DFT results

## amorphous hydrogenated silicon carbonitride (a-SiCN:H) containing 39 at.% hydrogen (Si$_{36}$N$_{22}$C$_{28}$H$_{54}$ model), reaction Si-N + H2 → Si-H + H-N of one molecule with one Si-N bond, a single 1.77 Å bond taken as typical, Si under attack has 1 Si–N and 3 Si–C bonds, leaving N bridges 3 Si with angles of 113° and 119° to the attacked bond
PBE0-D3(BJ) on r²SCAN+rVV10 geometries results
remark: the same calculation in r2SCAN+rVV10 missed its lab check on reaction energies; the glass is a bond-switching model
Δ$_{r}$E relative to the infinitely separated molecule and glass, negative if exoergic: 1.18 eV

## BF(ads) → B(ads) + F(ads) on Mo(321) with 23.4 B atoms per nm² preadsorbed, periodic surface cell of 1.11 square nanometres
optB88-vdW//rev-vdW-DF2 results
remark: not checked against measurements; the surface itself rearranges; the layer rearranges into a lower form than its reference; the layer has a lower arrangement that the search missed
reaction energy relative to isolated adsorbed species, without coadsorbate interactions: 0.39 eV

## clean TiN (100) facet, reaction C4H12NSi* + H2O → C4H13NOSi + H* at a full inhibitor layer of bis(dimethylamino)dimethylsilane (bound by SiMe2(NMe2)2 → SiC4H12N* + C2H6N*; 1.1 per nm²), 1.78 nm² periodic slab model
optB88-vdW//r²SCAN+rVV10 results
remark: r2SCAN+rVV10 missed its lab check on layers' densities and losses
ΔE$_{r}$ for non-interacting reactants going to non-interacting products: 1.06 eV

## NH$_{2}$(ads) → NH(ads) + H(ads) on NiSi(111) with mixed Ni/Si termination
optB88-vdW//rev-vdW-DF2 results
remark: not checked against measurements
reaction energy relative to isolated adsorbed species, without coadsorbate interactions: -0.23 eV

## Re(0001) with its terrace covered by 3.8 F per nm², etch step *ReF2 + *F → ReF3(g) (the Re is an adatom, and takes F from the terrace), in-plane supercell area: 1.05 nm2
RPBE//r²SCAN+rVV10 results
remark: not checked against measurements; the open-shell product is less sure
ΔE$_{r}$ for forming the separated products: 3.58 eV

## ScCp2Cl* + AlI$_{3}$* → ScCp2* + AlClI$_{3}$* on the Al/Sc-terminated Al$_{3}$Sc(111) surface
optB88-vdW//rev-vdW-DF2 results
remark: this method puts whole depositions too far uphill
reaction energy relative to isolated adsorbed species, without coadsorbate interactions: 0.80 eV

## H-terminated Si(001)-(2×1) except at the reaction site, reaction SiH2CH3* + H* → SiH2* + CH4(g) (elimination from an adsorbed fragment; the group's CH3 leaves with the other site's H) at the two atoms of one dimer (Si-SiH2CH3 and Si-H), 2.36 nm² simulation cell
ωB97M-V//r²SCAN+rVV10 with a CCSD(T) cluster correction results
remark: not checked against measurements; the path's product lies well above the lowest
ΔE to the non-interacting products (reaction energy): 2.44 eV
surface reaction energy excluding product desorption: 2.34 eV
product desorption energy: 0.11 eV

## bare tungsten(110), reaction OctSH → C8H17S* + H* (OctSH = 1-octanethiol), 1.48 nm² periodic slab model
r²SCAN+rVV10 results
remark: not checked against measurements
adsorbed-product state energy with respect to the isolated reactants (with annealing of the surface): -4.27 eV

## the reaction Ta((CH3)3CN)(N(CH3)2)2(NH3)* → Ta((CH3)3CN)(N(CH3)2)(NH3)* + N(CH3)2* on N-terminated ε-TaN(10-11)
optB88-vdW//rev-vdW-DF2 results
remark: this method puts whole depositions too far uphill
reaction energy relative to isolated adsorbed species, without coadsorbate interactions: -0.97 eV

## reaction Ru(hfac)* → Ru(CF3C(O)CC(CF3)O)* + H* on Ru(0001), hfac: hexafluoroacetylacetonate
RPBE//rev-vdW-DF2 results
remark: this method puts whole depositions too far uphill
reaction energy relative to isolated adsorbed species, without coadsorbate interactions: -0.29 eV

## CH$_{3}$CH$_{2}$CH$_{3}$(ads) → CH$_{3}$CH$_{2}$CH$_{2}$(ads) + H(ads) on IrAl(110) with mixed Al/Ir termination
r²SCAN+rVV10//rev-vdW-DF2 results
remark: not checked against measurements
reaction energy relative to isolated adsorbed species, without coadsorbate interactions: -0.14 eV

## a-HfO$_{2}$ (6.7 OH/nm²), reaction O-H* + Hf(NMe2)4 → O-Hf(NMe2)3* + HNMe2 (Hf(NMe2)4 = tetrakis(dimethylamido)hafnium) at a full inhibitor layer of hexafluoroacetylacetone (enol) (bound by Hhfac + OH* → C5HO2F6* + H2O; 2.5 per nm²), 1.19 nm² periodic slab model
optB88-vdW//r²SCAN+rVV10 results
remark: not checked against measurements; a surface atom is drawn up, over an unknown barrier; one patch of a glass that a learned potential made
adsorbed-product state energy with respect to the isolated reactants: 0.50 eV
ΔE$_{r}$ for non-interacting reactants going to non-interacting products: 0.32 eV

## the reaction SiH2OH* → SiH2* + OH* on Si-terminated tetragonal MoSi2(112)
r²SCAN+rVV10//rev-vdW-DF2 results
remark: not checked against measurements
reaction energy relative to isolated adsorbed species, without coadsorbate interactions: -0.38 eV

## reaction IrCl* → Ir* + Cl* on Ir(111) precovered with 7.8 CO per nm², periodic surface cell of 1.03 square nanometres
optB88-vdW//rev-vdW-DF2 results
remark: this method puts whole depositions too far uphill; the layer rearranges into a higher form than its reference, and a lower one may exist
reaction energy relative to isolated adsorbed species, without coadsorbate interactions: 0.77 eV

## *CH$_{3}$F → *CH$_{3}$ + *F over Rh(211)
r²SCAN+rVV10//rev-vdW-DF2 results
remark: not checked against measurements; the slab's lower magnetic state isn't used
reaction energy relative to isolated adsorbed species, without coadsorbate interactions: -1.34 eV

## a-SiO$_{2}$ (4.1 OH/nm²), reaction O-[C3H9Si]* + Hf(OiPr)4 → O-Hf(OiPr)3* + [C3H9Si]OiPr (Hf(OiPr)4 = tetraisopropoxohafnium) at a full inhibitor layer of (dimethylamino)trimethylsilane (bound by SiMe3(NMe2) + H* → SiC3H9* + C2H7N; 2.8 per nm²), less one molecule per cell,, 1.45 nm² periodic slab model
ωB97M-V//r²SCAN+rVV10 results
remark: not checked against measurements; one patch of a glass that a learned potential made; the slab has a lower form
adsorbed-product state energy with respect to the isolated reactants: -1.21 eV
ΔE$_{r}$ for non-interacting reactants going to non-interacting products: -0.75 eV